Computed values

ordered Ge$_{0.5}$Si$_{0.5}$Se$_2$ [P2$_1$] by r2SCAN+D4 → elastic shear modulus 8 GPa, Young modulus 20 GPa
Nb$_2$MoIn [P4/nmm] by r2SCAN meta-GGA → D$_{calc}$ 8.75 g cm⁻³, energy relative to the most stable decomposition products 99 meV atom⁻¹, cohesive energy E$_c$ 5.25 eV/atom, electronic DOS g(E$_F$) 0.47 per eV per atom
Y$_4$O$_3$N$_2$ [Cmcm], (001)-oriented surface by r2SCAN meta-GGA → E$_{surf}$ 1.05 J m⁻²
ordered W$_{0.5}$Mo$_{0.5}$O$_3$ [P$\bar{1}$] by r2SCAN+rVV10 → D$_{calc}$ 6.05 g cm⁻³, energy relative to the most stable decomposition products 9 meV atom⁻¹, cohesive energy E$_c$ 6.14 eV/atom